According to PET-OMAD-S (machine-learned potential), Nb₂W₃ [R3̄m] has a shear modulus (Hill average) of 79.82 GPa, a Young's modulus (Hill average) of 215.0 GPa, an elastic constant C11 of 338.2 GPa, an elastic constant C12 of 178.1 GPa, an elastic constant C13 of 184.0 GPa and an elastic constant C33 of 332.5 GPa. According to GGA-PBEsol, CdLa2PbO6 [R3] has a shear modulus (Hill average) of 35.66 GPa, a Young's modulus (Hill average) of 95.86 GPa, an elastic constant C11 of 197.6 GPa, an elastic constant C12 of 120.9 GPa and an elastic constant C13 of 70.21 GPa. According to SevenNet-l3i5 (machine-learned potential), InNi2Ga [P4/mmm] has a shear modulus (Hill average) of 20.98 GPa, a Young's modulus (Hill average) of 59.66 GPa, an elastic constant C11 of 140.9 GPa, an elastic constant C12 of 127.1 GPa, an elastic constant C13 of 113.5 GPa and an elastic constant C33 of 155.1 GPa. According to MACE-MPA-0 (machine-learned potential), ordered K₀.₅Rb₀.₅AlSi [P4mm] has a shear modulus (Hill average) of 12.59 GPa, a Young's modulus (Hill average) of 30.38 GPa, an elastic constant C11 of 47.46 GPa, an elastic constant C12 of 9.14 GPa, an elastic constant C13 of 10.81 GPa and an elastic constant C33 of 16.71 GPa. According to PET-OMAD-S (machine-learned potential), ordered Sc₀.₅In₀.₂₅Al₀.₂₅N [P2/m] has a shear modulus (Hill average) of 120.5 GPa, a Young's modulus (Hill average) of 302.6 GPa, a Poisson's ratio (Hill average) of 0.256, a longitudinal speed of sound in a polycrystal of 8.166 km/s, a transverse speed of sound in a polycrystal of 4.676 km/s and an elastic Debye temperature of 698.8 K. According to PET-MAD-S 1.6 (machine-learned potential), Tl₄GeSb₂Te [I4̄2m] has a shear modulus (Hill average) of 13.98 GPa, a Young's modulus (Hill average) of 37.52 GPa, an elastic constant C11 of 50.00 GPa, an elastic constant C12 of 33.27 GPa, an elastic constant C13 of 34.28 GPa and an elastic constant C33 of 51.45 GPa. According to PET-OMat-S (machine-learned potential), Y6ZnHg3In2 [I4mm] has a shear modulus (Hill average) of 23.74 GPa, a Young's modulus (Hill average) of 62.88 GPa, a highest zone-centre vibration of the computed cell of 170.6 cm⁻¹, an energy of mixing from Y3Zn2In and Y3Hg2In in the P4/mmm structure of 6.782 meV/atom, a Poisson's ratio (Hill average) of 0.324 and a longitudinal speed of sound in a polycrystal of 3.443 km/s. At the PET-OMAD-S (machine-learned potential) level, KLiSe [P4/nmm] shows a shear modulus (Hill average) of 15.37 GPa, a Young's modulus (Hill average) of 38.18 GPa, an elastic constant C11 of 48.69 GPa, an elastic constant C12 of 11.34 GPa, an elastic constant C13 of 16.55 GPa and an elastic constant C33 of 36.37 GPa.